First-principles data

compound & symmetry & theory & remark & result \\
\hline
ZnRh2Fe & P4/mmm & r²SCAN & - & unscreened plasma frequency 5.14 eV; vF,rms 8.02 ×10⁵ m/s; ρ0λ product 16.1 ×10⁻¹⁶ Ω m²; lowest plasma frequency ωp 4.21 eV; max. plasma freq. 5.54 eV; ρ0λ along the best axis 13.6 ×10⁻¹⁶ Ω m² \\
Ag2Ni3HP3O12 & Ima2 & r2SCAN+U & - & average QTAIM atomic volume of Ag 19.0 Å³; average QTAIM atomic volume of Ni 9.0 Å³; average QTAIM atomic volume of H 1.4 Å³; average QTAIM atomic volume of P 2.9 Å³; average QTAIM atomic volume of O 12.8 Å³ \\
URhKS3 & Cmcm & r²SCAN & - & N(EF) with SOC 0.39 per eV per atom \\
HoNi2Ge2 & I4/mmm & r²SCAN & metallic, and in good metals electrons carry most of the heat & K/G 2.45; longitudinal speed of sound 4.76 km s⁻¹; shear wave velocity 2.45 km s⁻¹; mean acoustic wave velocity 2.74 km s⁻¹; Debye temperature (ΘD) 326 K; κL,min 0.86 W/(m·K) \\
Hg4Te2SeS & I-42m & r2SCAN+rVV10 & - & electric field gradient (EFG) Vzz at tellurium nuclei 8.01 ×10²¹ V/m²; electric field gradient asymmetry η at the tellurium nucleus 0.00; electric field gradient (EFG) Vzz at selenium nuclei -7.24 ×10²¹ V/m²; electric field gradient asymmetry η at the selenium nucleus 0.00; electric field gradient (EFG) Vzz at sulfur nuclei -2.26 ×10²¹ V/m²; electric field gradient asymmetry η at the sulfur nucleus 0.00 \\
Sr2AgSn & Fm-3m & r²SCAN & - & Im ε_inter at ħω = 0.5 eV 22; Im ε_inter at ħω = 0.75 eV 20; Im ε_inter at ħω = 1 eV 8.0; Im ε_inter at ħω = 1.25 eV 8.9; Im ε_inter at ħω = 1.5 eV 13; Im ε_inter at ħω = 2 eV 13 \\
CsRb2IrH6 & Fm-3m & r²SCAN & - & minimum Ir–H interatomic distance 1.67 Å; minimum Cs–H interatomic distance 2.77 Å; minimum Rb–H interatomic distance 3.18 Å \\
FePTe & P2_1/c & r²SCAN & - & 5p-projected electron count per Te site in the occupied bands 4.0; centre of gravity of the occupied Te 5p states with respect to the top of the valence band -3.64 eV \\